Computed values

Q: What does DFT (r2SCAN) give for a (010) slab of ScInS$_{3}$ in Cm (7.6 Å slab) (remark: doubtful: it includes the strain energy of another functional's geometry)?
A: The γ$_{surf}$ is 0.53 J/m².

Task: estimate the DFT (PBEsol) result for a (10$\bar{1}$0) slab of B8 MgTe (10.9 Å slab).
Answer: γ$_{surf}$ 0.51 J/m²

Q: What does PET-OMat-S (machine-learned potential) give for the (10-10) surface of wurtzite ZnSe in P63mc (7.0 Å film)?
A: The γ$_{surf}$ is 0.26 J/m².
In the lab, ZnSe (F-43m) shows a surface energy of 0.6 J/m² ((110) face, fracture energy, fracture experiments).

Q: What does DFT (LDA) give for a (100) slab of LiMnAs in P4/nmm (5.7 Å slab) (remark: not the ground state; doubtful: it includes the strain energy of another functional's geometry)?
A: The γ$_{surf}$ is 1.05 J/m².

Q: What does DFT (PBE) give for the (10-10) surface of ZrTaC2 in R-3m (4.6 Å film) (remark: doubtful: it includes the strain energy of another functional's geometry)?
A: The γ$_{surf}$ is 3.80 J/m².

Q: What does DFT (PBE) give for the (11-20) surface of MgRuN2 in R3m (6.5 Å film)?
A: The γ$_{surf}$ is 0.61 J/m².

Q: What does DFT (PBEsol) give for a (11$\bar{2}$0) slab of MoRu in P$\bar{6}$m2 (9.6 Å slab)?
A: The γ$_{surf}$ is 2.96 J/m².

Q: What does MACE-MPA-0 (machine-learned potential) give for a (010) slab of WMo$_{2}$ in Fmmm (9.0 Å slab)?
A: The γ$_{surf}$ is 2.92 J/m².

Q: What does DFT (PBE) give for a (11$\bar{2}$0) slab of AuAg in P$\bar{6}$m2 (7.3 Å slab)?
A: The γ$_{surf}$ is 0.88 J/m².

Task: estimate the PET-OMAD-S+D3(BJ) (machine-learned potential) result for a (110) slab of zincblende GaP in F$\bar{4}$3m (11.7 Å slab).
Answer: γ$_{surf}$ 1.19 J/m²
As measured, it has a surface energy of 1.9 J/m² (zinc-blende, (110) face).

Task: estimate the SevenNet-l3i5 (machine-learned potential) result for the (11-20) surface of SrCa4S5 in R-3m (8.1 Å film).
Answer: γ$_{surf}$ 0.84 J/m²

Task: estimate the DFT (PBEsol) result for a (010) slab of Pd$_{4}$Ni$_{2}$Si$_{3}$ in Amm2 (21.2 Å slab).
Answer: γ$_{surf}$ 2.14 J/m²

Q: What does PET-MAD-S 1.6 (machine-learned potential) give for a (11$\bar{2}$0) slab of ordered Ge$_{0.5}$Sn$_{0.5}$C in R3m (5.1 Å slab)?
A: The γ$_{surf}$ is 0.79 J/m².

Q: What does DFT (LDA) give for a (11$\bar{2}$0) slab of GaAlNP in P3m1 (3.5 Å slab) (remark: doubtful: it includes the strain energy of another functional's geometry)?
A: The γ$_{surf}$ is 0.51 J/m².

Q: What does optB88-vdW give for the (110) surface of IrPt3 in P4/mmm (4.0 Å film) (remark: doubtful: it includes the strain energy of another functional's geometry)?
A: The γ$_{surf}$ is 2.25 J/m².

Q: What does DFT (PBE) give for the (100) surface of YNi2B2C in I4/mmm (7.0 Å film) (remark: doubtful: it includes the strain energy of another functional's geometry)?
A: The γ$_{surf}$ is 2.17 J/m².